DFT results

Formula & Symmetry & System & Method & Remark & Result \\
\hline
Zr$_2$TaSe$_6$ & R$\bar{3}$ & - & rev-vdW-DF2 & - & calculated band gap 0.00 eV \\
FeCoNi$_2$(11$\bar{2}$0) surface & P$\bar{3}$m1 & 3.7 Å slab & optB88-vdW & - & net magnetic moment 1.54 μB per atom \\
half-Heusler LiGaSi(110) surface & - & 10.3 Å slab & HISS & - & calculated band gap 0.00 eV \\
Hf$_3$ZrTiSe$_{10}$ & Cm & nanosheet, layer count 1 & HSE06+D3 & - & calculated smallest direct gap 0.967 eV \\
PtNi$_5$(110) surface & P4/mmm & 7.3 Å slab & r2SCAN+rVV10 & doubtful: it includes the strain energy of another functional's geometry & surface energy 2.62 J/m² \\
NbPtS$_4$ & P$\bar{3}$m1 & substitutional Sb on the S site (SbS) (next to 3 Nb), 1 of 16 replaced & optB88-vdW & doubtful: it includes the strain energy of another functional's geometry & substitution energy 2.06 eV \\
Pt$_2$Te$_2$Se$_5$S$_3$ & P1 & - & r2SCAN+D3(BJ) & - & transverse speed of sound in a polycrystal 1.592 km/s; elastic Debye temperature 183.5 K \\
Zn$_3$Al$_2$Sn$_3$N$_8$ & P$\bar{4}$ & neutral Al monovacancy (VAl) (site 2 of 2), supercell of 32 atoms & r2SCAN meta-GGA & doubtful: the cell, or its vacuum, may be too small for this result & mean outward shift of the defect site's first shell of neighbours 1.031 Å; largest shift of a host atom 1.049 Å \\
Ti2MnIr2CuGa2 & P-4m2 & neutral Ir-on-Cu antisite, 32-atom cell & SCAN+rVV10 & - & density of states within about 0.4 eV of the Fermi level 0.340 states/eV per atom \\
A15 Nb3Sn & Pm-3n & Li substituting for Nb, 1 in 24 & r2SCAN+SOC & - & density of states within about 0.4 eV of the Fermi level 0.931 states/eV per atom \\
WSSe & Pnnm & nanosheet, 2 layers thick & rev-vdW-DF2 & doubtful & mean electron effective mass 0.75 electron masses \\
MgS2 & Pa-3 & (001) surface, 6.1 Å film & r2SCAN meta-GGA & - & ionization potential 5.90 eV \\
Sc6C2Bi3 & I4/mmm & - & PET-OMat-S (machine-learned potential) & - & volume 22.1 Å³ per atom \\
Ag$_2$InSe$_2$S(010) surface & Cc & 12.5 Å slab & r2SCAN meta-GGA & - & surface energy 0.41 J/m² \\
half-Heusler MgPtSn & - & neutral Mg interstitial (Mg$_{i}$), 24-atom supercell, referenced to the pure elements & mBEEF & doubtful: it includes the strain energy of another functional's geometry & formation energy -0.38 eV \\
InAu$_7$Ge$_2$ & I4/mmm & - & r2SCAN meta-GGA & - & volume 19.0 Å³ per atom \\
CrIr$_2$(001) surface & Cmcm & 4.2 Å slab & r2SCAN meta-GGA & - & surface energy 2.64 J/m² \\
KLaTi$_2$O$_6$ & P4/mmm & substitutional Cl on the O site (ClO) (site 3 of 3), 1 of 24 replaced & vdW-DF & doubtful: it includes the strain energy of another functional's geometry & substitution energy 3.11 eV \\
Y2AuZn5 & P21/m & - & BLYP & - & density of states within about 0.4 eV of the Fermi level 0.549 states/eV per atom \\
CaNb$_6$Sn$_6$ & P6/mmm & - & PBEsol+DMFT & - & largest lasting moment of a d shell in the paramagnet 0.103 μB; largest instantaneous moment of a d shell 1.740 μB \\
Sc3NiC4 & Immm & (100) surface, 5.1 Å film & r2SCAN+rVV10 & - & surface energy 2.57 J/m² \\
TlPdF$_3$ & Pm$\bar{3}$m & neutral Tl monovacancy (VTl), supercell of 40 atoms & HISS & - & density of states within about 0.4 eV of the Fermi level 0.210 states/eV per atom \\
IrCo$_5$ & Cm & neutral Co monovacancy (VCo) (site 1 of 5), supercell of 36 atoms & r2SCAN meta-GGA & - & density of states within about 0.4 eV of the Fermi level 0.889 states/eV per atom; spin polarisation near the Fermi level -54.96 %; net spin moment of the cell 56.34 μB; largest spin moment on one atom 1.985 μB \\
TaWMo$_2$C$_4$(11$\bar{2}$0) surface & P3m1 & 5.8 Å slab & r2SCAN+SOC & - & work function 4.26 eV \\
GaAl$_4$PAs$_4$(010) surface & Cm & 8.0 Å slab & DFT (PBEsol) & - & ionization potential 5.39 eV \\
Ga2Al6As5Sb3 & Cm & neutral As-on-Ga antisite (next to 2 As and 2 Sb), 32-atom cell, from the pure elements & DFT (PBEsol) & - & formation energy 1.56 eV \\
AcTlSe$_2$(11$\bar{2}$0) surface & R$\bar{3}$m & 4.5 Å slab & HSE06 hybrid DFT & - & ionization potential 5.08 eV \\
CdHgZn$_6$Te$_3$Se$_5$ & Cm & - & Stillinger-Weber (force field) & - & shear modulus (Hill average) 28.48 GPa; Young's modulus (Hill average) 74.79 GPa; highest zone-centre vibration of the computed cell 313.0 cm⁻¹; energy of mixing from CdHgZn6Te8 and CdHgZn6Se8 in the Cm structure 22.30 meV/atom; Poisson's ratio (Hill average) 0.313; longitudinal speed of sound in a polycrystal 4.210 km/s \\
FeSbTe & P2$_1$/c & - & PBEsol+DMFT & - & calculated band gap 0.32 eV \\
MoAl$_4$ & Cm & - & r2SCAN meta-GGA & - & density of states within about 0.4 eV of the Fermi level 0.337 states/eV per atom \\
ordered Rb$_{0.4}$Na$_{0.6}$Br(010) surface & C2/m & 6.7 Å slab & BEEF-vdW & doubtful: it includes the strain energy of another functional's geometry & surface energy 0.29 J/m² \\
Ti$_2$CrZn & P4/mmm & substitutional Ta on the Ti site (TaTi), 1 of 16 replaced & r2SCAN meta-GGA & - & substitution energy 0.15 eV \\